Relaxed structures from a DFT study of Cd on B's site at the B core of the 30° Shockley partial in BAs (F-43m)

They can include metastable forms and reference structures, such as a clean host or a free molecule. Learned potentials proposed many of the starting structures, and made any amorphous part.

The defect in the perfect supercell (As288B287Cd, charge -1), relaxed in r2SCAN:
576
Lattice="17.5808 -16.5754 0 17.5808 16.5754 0 0 0 13.5337" pbc="T T T"
As 17.58 -14.502 0.001
B 19.531 -13.815 0.001
As 13.673 -11.734 0.002
As 19.529 -11.743 0.002
B 21.479 -11.057 0.002
B 15.626 -11.046 0.001
As 9.766 -8.974 0
As 15.624 -8.976 0.001
As 21.476 -8.984 0.004
B 11.719 -8.285 0
B 17.576 -8.287 0.001
B 23.425 -8.296 0.004
As 11.719 -6.214 0
As 17.573 -6.216 0.001
As 23.38 -6.215 0.035
B 7.815 -5.523 0
B 13.671 -5.525 0
B 19.522 -5.526 0.003
B 25.308 -5.538 0.028
As 7.814 -3.452 0
As 13.673 -3.454 0
As 19.531 -3.454 0.001
As 31.252 -3.454 0.001
B 3.907 -2.762 0
B 9.767 -2.762 0
B 15.626 -2.765 0
B 21.484 -2.763 0.001
B 27.33 -2.678 0.028
As 3.906 -0.692 0
As 9.767 -0.691 0
As 15.628 -0.695 0
As 21.487 -0.691 0.001
As 33.211 -0.686 0
As 27.326 -0.634 0.035
B 0.001 0.001 0.002
B 5.859 -0.002 0.001
B 11.721 -0.001 0
B 17.581 -0.002 0
B 23.439 0.004 0.001
B 29.302 0.017 0.004
As 5.857 2.068 0.001
As 11.721 2.07 0
As 17.582 2.069 0
As 23.44 2.075 0.001
As 29.301 2.085 0.003
B 7.812 2.758 0.002
B 13.678 2.755 0
B 19.535 2.762 0
B 25.391 2.775 0.003
B 31.256 2.773 0.001
As 7.809 4.828 0
As 13.678 4.825 0.003
As 19.536 4.834 0
As 25.392 4.843 0.001
B 9.766 5.525 0.002
B 15.631 5.52 0.001
B 21.489 5.527 0
B 27.346 5.531 0.001
As 9.766 7.598 0.001
As 15.633 7.593 0.002
As 21.49 7.598 0
B 17.586 8.286 0.001
B 23.442 8.292 0
As 17.59 10.358 0.003
As 23.444 10.363 0
B 19.541 11.05 0
As 19.535 13.122 0
B 15.625 13.812 0.002
B 11.756 8.226 0.054
B 13.743 11.037 0.054
As 11.876 10.248 0.249
B 16.602 -13.812 1.693
As 16.6 -11.741 1.693
As 22.462 -11.743 1.693
B 18.552 -11.052 1.693
B 12.695 -11.044 1.693
As 12.695 -8.975 1.693
As 18.55 -8.98 1.694
As 24.414 -8.98 1.692
B 8.79 -8.284 1.692
B 14.647 -8.286 1.693
B 20.499 -8.29 1.696
As 8.791 -6.213 1.691
As 14.646 -6.215 1.692
As 20.481 -6.217 1.705
As 26.372 -6.22 1.686
B 10.743 -5.523 1.691
B 16.598 -5.527 1.693
B 22.417 -5.527 1.713
As 4.885 -3.452 1.692
As 10.743 -3.453 1.692
As 16.602 -3.456 1.692
As 22.456 -3.453 1.696
As 28.328 -3.453 1.686
B 6.837 -2.762 1.692
B 12.696 -2.763 1.692
B 18.555 -2.764 1.693
B 24.415 -2.762 1.689
B 30.28 -2.76 1.693
As 0.979 -0.689 1.693
As 6.837 -0.691 1.692
As 12.697 -0.693 1.692
As 18.557 -0.693 1.692
As 24.414 -0.684 1.695
As 30.277 -0.687 1.692
B 2.931 0.001 1.693
B 8.79 -0.002 1.693
B 14.652 -0.006 1.691
B 20.51 0 1.692
B 26.357 0.045 1.713
B 32.231 0.003 1.693
As 2.929 2.072 1.693
As 8.79 2.068 1.693
As 14.654 2.064 1.692
As 20.512 2.071 1.692
As 26.361 2.1 1.705
As 32.23 2.074 1.693
B 4.882 2.761 1.693
B 10.744 2.757 1.693
B 16.607 2.758 1.692
B 22.464 2.765 1.692
B 28.322 2.774 1.695
As 10.747 4.826 1.695
As 16.608 4.83 1.692
As 22.465 4.837 1.692
As 28.323 4.843 1.694
B 6.835 5.522 1.693
B 12.715 5.483 1.716
B 18.561 5.523 1.692
B 24.416 5.532 1.693
As 12.719 7.537 1.72
As 18.563 7.595 1.692
As 24.418 7.602 1.692
B 8.789 8.284 1.693
B 14.664 8.278 1.7
B 20.515 8.288 1.692
As 14.714 10.359 1.72
As 20.518 10.36 1.692
B 16.649 11.047 1.716
B 22.469 11.053 1.691
As 16.611 13.122 1.695
B 18.561 13.815 1.693
B 28.343 -5.539 1.757
As 17.579 -14.503 3.384
B 19.532 -13.813 3.384
As 13.671 -11.739 3.384
As 19.531 -11.742 3.384
B 21.484 -11.051 3.384
B 15.623 -11.05 3.384
As 9.765 -8.973 3.384
As 15.622 -8.978 3.385
As 21.483 -8.979 3.384
B 11.718 -8.284 3.384
B 17.573 -8.289 3.385
B 23.437 -8.289 3.384
As 11.717 -6.214 3.383
As 17.566 -6.217 3.389
As 23.432 -6.216 3.384
B 7.817 -5.522 3.383
B 13.668 -5.525 3.383
B 19.513 -5.527 3.391
B 25.392 -5.53 3.379
As 7.815 -3.452 3.383
As 13.672 -3.454 3.383
As 19.529 -3.454 3.386
As 25.395 -3.455 3.381
As 31.257 -3.454 3.384
B 3.91 -2.761 3.384
B 9.767 -2.763 3.384
B 15.626 -2.767 3.383
B 21.483 -2.761 3.386
B 27.351 -2.76 3.379
As 3.909 -0.689 3.384
As 9.768 -0.692 3.384
As 15.629 -0.697 3.382
As 21.484 -0.689 3.386
As 27.344 -0.682 3.384
As 33.208 -0.69 3.384
B 0 0 3.384
B 5.861 0.001 3.384
B 11.721 -0.004 3.384
B 17.581 -0.003 3.383
B 23.437 0.003 3.386
B 29.3 0.004 3.384
As 5.86 2.072 3.384
As 11.723 2.066 3.385
As 17.583 2.068 3.383
As 23.439 2.077 3.386
As 29.299 2.076 3.384
B 13.682 2.742 3.391
B 7.814 2.761 3.384
B 19.535 2.761 3.383
B 25.388 2.783 3.391
B 31.252 2.765 3.384
As 7.814 4.833 3.384
As 13.686 4.805 3.395
As 19.537 4.833 3.383
As 25.39 4.848 3.388
B 9.769 5.521 3.385
B 15.635 5.515 3.387
B 21.489 5.527 3.383
B 27.345 5.532 3.385
As 9.768 7.594 3.384
As 15.639 7.589 3.388
As 21.492 7.598 3.383
B 11.727 8.277 3.389
B 17.593 8.284 3.387
B 23.443 8.293 3.383
As 11.72 10.359 3.421
As 17.612 10.358 3.395
As 23.447 10.363 3.382
B 13.685 11.048 3.389
B 19.556 11.05 3.391
As 19.54 13.123 3.385
B 15.631 13.812 3.385
B 16.602 -13.812 5.076
As 16.601 -11.741 5.075
As 22.463 -11.741 5.076
B 18.554 -11.051 5.076
B 12.694 -11.047 5.076
As 12.693 -8.976 5.075
As 18.552 -8.979 5.076
As 24.416 -8.978 5.076
B 8.789 -8.282 5.075
B 14.645 -8.287 5.076
B 20.505 -8.289 5.076
As 8.791 -6.212 5.075
As 14.641 -6.216 5.075
As 20.502 -6.217 5.076
As 26.37 -6.216 5.076
B 10.742 -5.523 5.075
B 16.589 -5.527 5.076
B 22.458 -5.527 5.076
B 28.329 -5.529 5.076
As 4.888 -3.451 5.075
As 10.743 -3.453 5.075
As 16.6 -3.456 5.075
As 22.463 -3.454 5.076
As 28.324 -3.453 5.076
B 6.839 -2.761 5.075
B 12.696 -2.765 5.076
B 18.552 -2.763 5.076
B 24.419 -2.764 5.076
B 30.279 -2.763 5.076
As 0.978 -0.69 5.075
As 6.838 -0.69 5.075
As 12.698 -0.695 5.075
As 18.555 -0.692 5.075
As 24.417 -0.69 5.076
As 30.276 -0.689 5.076
B 2.931 0.001 5.076
B 8.791 -0.001 5.076
B 14.655 -0.014 5.076
B 20.508 0.001 5.076
B 26.37 0.006 5.076
B 32.23 0.001 5.076
As 2.93 2.072 5.075
As 8.791 2.07 5.076
As 14.659 2.051 5.075
As 20.51 2.073 5.076
As 26.367 2.08 5.075
As 32.229 2.073 5.075
B 4.883 2.763 5.076
B 10.746 2.758 5.076
B 16.609 2.754 5.076
B 22.462 2.766 5.076
B 28.322 2.768 5.076
As 10.746 4.83 5.076
As 16.613 4.826 5.076
As 22.464 4.838 5.075
As 28.322 4.839 5.075
B 6.836 5.524 5.076
B 12.705 5.51 5.076
B 18.564 5.521 5.076
B 24.414 5.54 5.075
As 12.703 7.585 5.076
As 18.568 7.592 5.075
As 24.416 7.606 5.075
B 8.791 8.285 5.076
B 14.658 8.282 5.076
B 20.52 8.288 5.075
As 14.663 10.358 5.076
As 20.533 10.36 5.075
B 16.62 11.048 5.076
B 22.478 11.053 5.075
As 16.609 13.122 5.076
B 18.562 13.813 5.075
As 11.72 10.359 6.73
As 17.579 -14.503 6.767
B 19.532 -13.813 6.767
As 13.671 -11.739 6.767
As 19.531 -11.742 6.767
B 21.485 -11.051 6.767
B 15.623 -11.05 6.767
As 9.765 -8.973 6.767
As 15.622 -8.978 6.766
As 21.483 -8.979 6.767
B 11.718 -8.284 6.767
B 17.573 -8.289 6.766
B 23.437 -8.289 6.767
As 11.717 -6.214 6.768
As 17.566 -6.217 6.762
As 23.432 -6.216 6.767
B 7.817 -5.522 6.768
B 13.668 -5.525 6.768
B 19.513 -5.527 6.76
B 25.392 -5.53 6.772
As 7.815 -3.452 6.768
As 13.672 -3.454 6.768
As 19.529 -3.454 6.765
As 25.395 -3.455 6.771
As 31.257 -3.454 6.767
B 3.91 -2.761 6.767
B 9.767 -2.763 6.767
B 15.626 -2.767 6.768
B 21.483 -2.761 6.765
B 27.351 -2.76 6.772
As 3.909 -0.689 6.767
As 9.768 -0.692 6.767
As 15.628 -0.697 6.769
As 21.484 -0.689 6.765
As 27.344 -0.682 6.767
As 33.208 -0.69 6.767
B 0 0 6.767
B 5.861 0.001 6.767
B 11.721 -0.004 6.767
B 17.581 -0.003 6.768
B 23.437 0.003 6.765
B 29.3 0.004 6.767
As 5.86 2.072 6.767
As 11.723 2.066 6.766
As 17.583 2.068 6.768
As 23.439 2.077 6.765
As 29.299 2.076 6.767
B 13.682 2.742 6.76
B 7.814 2.761 6.767
B 19.535 2.761 6.768
B 25.388 2.783 6.76
B 31.252 2.765 6.767
As 7.814 4.833 6.767
As 13.686 4.805 6.756
As 19.537 4.833 6.768
As 25.39 4.848 6.763
B 9.769 5.521 6.767
B 15.635 5.515 6.764
B 21.489 5.527 6.768
B 27.345 5.532 6.766
As 9.769 7.594 6.767
As 15.639 7.589 6.763
As 21.492 7.598 6.768
B 11.727 8.277 6.763
B 17.593 8.284 6.764
B 23.443 8.293 6.768
As 17.612 10.358 6.756
As 23.447 10.363 6.769
B 13.685 11.048 6.762
B 19.556 11.05 6.76
As 19.54 13.123 6.766
B 15.631 13.812 6.767
As 20.481 -6.217 8.446
B 22.417 -5.527 8.438
B 28.343 -5.539 8.394
B 26.357 0.045 8.438
As 26.361 2.1 8.446
B 12.715 5.483 8.436
As 12.718 7.537 8.431
As 14.714 10.359 8.431
B 16.648 11.047 8.436
B 16.602 -13.812 8.458
As 16.6 -11.741 8.458
As 22.462 -11.743 8.459
B 18.552 -11.052 8.458
B 12.695 -11.044 8.458
As 12.695 -8.975 8.458
As 18.55 -8.98 8.457
As 24.414 -8.98 8.459
B 8.79 -8.284 8.459
B 14.647 -8.286 8.459
B 20.499 -8.29 8.456
As 8.791 -6.213 8.46
As 14.646 -6.215 8.459
As 26.372 -6.22 8.465
B 10.743 -5.523 8.46
B 16.598 -5.527 8.458
As 4.885 -3.452 8.459
As 10.743 -3.453 8.459
As 16.602 -3.456 8.459
As 22.456 -3.453 8.456
As 28.328 -3.453 8.465
B 6.837 -2.762 8.459
B 12.696 -2.763 8.46
B 18.555 -2.764 8.459
B 24.415 -2.762 8.462
B 30.28 -2.76 8.458
As 0.979 -0.689 8.458
As 6.837 -0.691 8.459
As 12.697 -0.693 8.46
As 18.557 -0.693 8.459
As 24.414 -0.684 8.456
As 30.277 -0.687 8.459
B 2.931 0.001 8.458
B 8.79 -0.002 8.458
B 14.652 -0.006 8.46
B 20.51 0 8.459
B 32.231 0.003 8.459
As 2.929 2.072 8.458
As 8.79 2.068 8.458
As 14.654 2.064 8.459
As 20.512 2.071 8.459
As 32.23 2.074 8.458
B 4.882 2.761 8.458
B 10.744 2.757 8.458
B 16.607 2.758 8.459
B 22.464 2.765 8.459
B 28.322 2.774 8.456
As 10.747 4.826 8.457
As 16.608 4.83 8.459
As 22.465 4.837 8.459
As 28.323 4.843 8.457
B 6.835 5.522 8.459
B 18.561 5.523 8.459
B 24.416 5.532 8.458
As 18.563 7.595 8.459
As 24.418 7.602 8.459
B 8.789 8.284 8.458
B 14.664 8.278 8.451
B 20.515 8.288 8.459
As 20.518 10.36 8.459
B 22.469 11.053 8.46
As 16.611 13.122 8.456
B 18.562 13.815 8.458
As 11.876 10.248 9.902
B 19.531 -13.815 10.15
As 13.673 -11.734 10.149
As 19.529 -11.743 10.149
B 21.479 -11.057 10.15
As 21.476 -8.984 10.148
B 23.425 -8.296 10.147
As 23.38 -6.215 10.116
B 19.522 -5.526 10.149
B 25.308 -5.538 10.123
As 31.252 -3.454 10.15
B 27.33 -2.678 10.123
As 27.326 -0.634 10.116
B 0.001 0.001 10.149
B 29.302 0.017 10.147
As 29.301 2.085 10.148
B 7.812 2.758 10.149
B 25.391 2.775 10.149
B 31.256 2.773 10.15
As 13.678 4.825 10.149
B 9.766 5.525 10.149
B 15.631 5.52 10.15
As 15.633 7.593 10.15
B 11.756 8.226 10.097
B 17.586 8.286 10.15
As 17.59 10.358 10.148
B 13.743 11.037 10.097
B 15.625 13.812 10.149
As 17.58 -14.502 10.15
B 15.626 -11.046 10.15
As 9.766 -8.974 10.151
As 15.624 -8.976 10.15
B 11.719 -8.285 10.151
B 17.576 -8.287 10.15
As 11.719 -6.214 10.151
As 17.573 -6.216 10.15
B 7.815 -5.523 10.151
B 13.671 -5.525 10.151
As 7.814 -3.452 10.151
As 13.673 -3.454 10.151
As 19.531 -3.454 10.15
As 25.393 -3.453 10.155
B 3.907 -2.762 10.151
B 9.767 -2.762 10.151
B 15.626 -2.765 10.151
B 21.484 -2.763 10.15
As 3.906 -0.692 10.151
As 9.767 -0.691 10.151
As 15.628 -0.695 10.151
As 21.487 -0.691 10.15
As 33.211 -0.686 10.15
B 5.859 -0.002 10.15
B 11.721 -0.001 10.151
B 17.581 -0.002 10.151
B 23.439 0.004 10.15
As 5.857 2.068 10.15
As 11.721 2.07 10.151
As 17.582 2.069 10.151
As 23.44 2.075 10.15
B 13.678 2.755 10.151
B 19.535 2.762 10.151
As 7.809 4.828 10.151
As 19.536 4.834 10.151
As 25.392 4.843 10.15
B 21.489 5.527 10.151
B 27.346 5.531 10.15
As 9.766 7.598 10.15
As 21.49 7.598 10.151
B 23.442 8.292 10.151
As 23.444 10.363 10.151
B 19.541 11.05 10.151
As 19.535 13.122 10.151
B 16.612 -13.797 11.842
As 22.445 -11.765 11.842
As 16.607 -11.731 11.842
B 12.696 -11.046 11.842
B 18.557 -11.046 11.842
As 12.695 -8.975 11.842
As 18.554 -8.977 11.842
As 24.379 -9.036 11.842
B 8.79 -8.284 11.842
B 14.648 -8.286 11.842
B 20.505 -8.288 11.842
As 26.062 -6.325 11.842
As 8.791 -6.213 11.842
As 14.646 -6.215 11.842
As 20.498 -6.215 11.842
B 10.743 -5.523 11.842
B 16.598 -5.526 11.842
B 22.446 -5.526 11.842
Cd 28.314 -5.519 11.842
As 4.884 -3.452 11.842
As 10.743 -3.452 11.842
As 16.602 -3.455 11.842
As 22.46 -3.453 11.842
As 28.323 -3.126 11.842
B 6.837 -2.761 11.842
B 12.696 -2.763 11.842
B 18.555 -2.764 11.842
B 24.413 -2.759 11.842
B 30.311 -2.68 11.842
As 0.974 -0.694 11.842
As 6.837 -0.69 11.842
As 12.697 -0.692 11.842
As 18.558 -0.692 11.842
As 24.416 -0.686 11.842
As 30.318 -0.635 11.842
B 2.925 -0.006 11.842
B 8.79 0 11.842
B 14.652 -0.005 11.842
B 20.511 0 11.842
B 26.365 0.018 11.842
B 32.256 0.042 11.842
As 2.922 2.063 11.842
As 8.79 2.071 11.842
As 14.653 2.065 11.842
As 20.512 2.072 11.842
As 26.366 2.085 11.842
As 32.246 2.098 11.842
B 4.871 2.747 11.842
B 10.744 2.763 11.842
B 16.606 2.759 11.842
B 22.464 2.765 11.842
B 28.323 2.77 11.842
As 10.745 4.836 11.842
As 16.607 4.831 11.842
As 22.465 4.837 11.842
As 28.323 4.84 11.842
B 6.805 5.486 11.842
B 12.702 5.523 11.842
B 18.56 5.524 11.842
B 24.416 5.532 11.842
As 12.702 7.595 11.842
As 18.561 7.596 11.842
As 24.417 7.602 11.842
B 8.723 8.227 11.842
B 14.657 8.283 11.842
B 20.514 8.288 11.842
As 14.653 10.354 11.842
As 20.517 10.36 11.842
B 16.607 11.045 11.842
B 22.468 11.052 11.842
As 16.601 13.119 11.842
B 18.554 13.81 11.842
As 25.393 -3.453 13.53
